First-principles data

Formula & Symmetry & Case & Functional & Work function φ [eV] \\
\hline
RhAsO₄ (101) surface & I4₁md, #109 & terminated by a half-occupied layer of As over O & r2SCAN meta-GGA & 6.3 \\
LaCoIn₅ (100) surface & P4/mmm, #123 & terminated by LaCoIn₂ over 3 In & r2SCAN meta-GGA & 3.6 \\
Pr₅Tl₃ (110) surface & I4/mcm, #140 & terminated by a half-occupied layer of Pr over Pr₂Tl₂ & r2SCAN meta-GGA & 3.1 \\
Ni3Cu & P4/mmm & (100) surface, ending in NiCu over 2 Ni & r2SCAN meta-GGA & 4.5 \\
LaNiRuB2 & I-4m2 & (001) surface, ending in B over NiRu & r2SCAN meta-GGA & 5.4 \\
ruthenium diboride (110) surface & Pmmn, #59 & terminated by B over Ru & r2SCAN meta-GGA & 5.3 \\
Ir4Ge5 & P-4c2 & (100) surface, ending in Ge over Ge and Ge & r2SCAN meta-GGA & 4.8 \\
Ti₂ZnGa₃ (010) surface & Cmmm, #65 & terminated by Ga over Ti & r2SCAN meta-GGA & 4.2 \\
Rh₆Sn₄B (101̄1) surface & P6₃/mmc, #194 & terminated by Rh₂Sn over B & r2SCAN meta-GGA & 4.7 \\
La₃Pd₂ZnIn₃ (112̄1) surface & P6̄2m, #189 & terminated by a half-occupied layer of ZnIn over La & r2SCAN meta-GGA & 3.4 \\
Ba4YPt3O12 & C2/m & (010) surface, ending in 2 O over 2 O and Ba4YPt3O4 & r2SCAN meta-GGA & 5.1 \\
Ca₅Zn₄ (001) surface & C2/m, #12 & terminated by Ca over CaZn & r2SCAN meta-GGA & 2.6 \\